Computed values

Task: estimate the DFT-PBEsol result for Sc4ZrNi2Bi (No. 69).
Answer: density of states N(E) averaged over approximately EF ± 0.4 eV 1.111 states/eV per atom

Q: What does MS-PBEl give for a neutral Cu-site vacancy in Zr3PtCu2Al3 (No. 157) (27 atoms per supercell)?
A: The density of states N(E) averaged over approximately EF ± 0.4 eV is 0.608 states/eV per atom.

Q: What does r2SCAN+SOC give for Ni3Zn3Ga (No. 166)?
A: The density of states N(E) averaged over approximately EF ± 0.4 eV is 0.429 states/eV per atom.

Q: What does DFT (LDA) give for Sn substituting for Al in ZrRhAl2 (P4/mmm) (1 in 16)?
A: The density of states N(E) averaged over approximately EF ± 0.4 eV is 0.569 states/eV per atom.

Q: What does WC give for NbTi5Si6 (No. 71)?
A: The density of states N(E) averaged over approximately EF ± 0.4 eV is 0.608 states/eV per atom.

Task: estimate the r2SCAN+SOC result for a Hf-for-Y substitution (10-fold site) in Y3Pd2 (No. 148) (1 of 18 replaced).
Answer: density of states N(E) averaged over approximately EF ± 0.4 eV 0.947 states/eV per atom

Q: What does DFT (r2SCAN) give for Hf5TiC6 (P-3m1)?
A: The density of states N(E) averaged over approximately EF ± 0.4 eV is 0.133 states/eV per atom.

Q: What does hybrid DFT (HSE06) give for Zn substituting for Al in YIrAl4Si2 (P4/mmm) (1 in 16)?
A: The density of states N(E) averaged over approximately EF ± 0.4 eV is 0.239 states/eV per atom.

Task: estimate the AM05 result for a neutral Pt-site vacancy (site 2 of 4) in Ti2Pt9Zn (No. 123) (24 atoms per supercell).
Answer: density of states N(E) averaged over approximately EF ± 0.4 eV 0.526 states/eV per atom

Q: What does rev-vdW-DF2 give for a Ta-for-Sc substitution in Sc2Rh5B2Ge (No. 127) (1 of 8 replaced)?
A: The density of states N(E) averaged over approximately EF ± 0.4 eV is 0.312 states/eV per atom.

Q: What does DFT-PBEsol give for HfZrTiIn (No. 47)?
A: The density of states N(E) averaged over approximately EF ± 0.4 eV is 1.038 states/eV per atom and the energy relative to the composition-weighted average of HfTi2In and HfZr2In in their P4/mmm forms is 8.996 meV per atom.

Task: estimate the DFT-PBEsol result for a neutral Cu-site vacancy in MgCu6O8 (No. 225) (30 atoms per supercell).
Answer: density of states N(E) averaged over approximately EF ± 0.4 eV 0.447 states/eV per atom

Q: What does vdW-DF3-opt2 give for a W-for-Hf substitution in ordered Hf0.5Zr0.5V2 (No. 216) (1 of 4 replaced)?
A: The density of states N(E) averaged over approximately EF ± 0.4 eV is 1.652 states/eV per atom.

Q: What does DFT-PBEsol give for Ce2S3 (Pnma)?
A: The density of states N(E) averaged over approximately EF ± 0.4 eV is 2.770 states/eV per atom, the spin polarization ratio near the Fermi energy is 70.36 % and the max. atomic spin moment ms is 0.772 Bohr magnetons.

Q: What does DFT (r2SCAN) give for Ni substituting for Cu in Sr2Cu2CoO2S2 (I4/mmm) (1 in 8) (remark: doubtful: the cell isn't fully relaxed)?
A: The density of states N(E) averaged over approximately EF ± 0.4 eV is 0.107 states/eV per atom, the spin polarization ratio near the Fermi energy is -84.37 %, the total spin moment ms of the cell is 9 Bohr magnetons and the max. atomic spin moment ms is 2.433 Bohr magnetons.

Task: estimate the DFT-PBEsol result for a Re-for-Mo substitution in MoSi2 (No. 62) (12.5% Re doping).
Answer: density of states N(E) averaged over approximately EF ± 0.4 eV 0.127 states/eV per atom